Computed values

Within ωB97X-D3(BJ), the Hf(CH3O)2Cl2 + CH3OH → Hf(CH3O)3Cl + HCl TS (protolysis, gas phase) (singlet path) is found to have a d(Hf–Cl) of the breaking bond of 3.05 Å, a Hf-Cl Mayer bond order (breaking bond) of 0.22, a d(H–O) of the breaking bond of 1.61 Å, a H-O Mayer bond order (breaking bond) of 0.11, a length of the developing hafnium–oxygen bond of 2.00 Å and a Mayer bond index for the forming Hf-O bond of 0.81.